When gaseous ZrH(vinyl)3 (name: hydridotrivinylzirconium) is calculated with ωB97M-V//ωB97X-D3(BJ), the weight of Zr-centered 4d orbitals in the rearranged anion's excess-electron orbital is 72 %, the weight of C-centered 2p orbitals in the rearranged anion's excess-electron orbital is 25 % and the r.m.s. radius of the captured electron's orbital in the anion after structural rearrangement is 2.1 angstrom.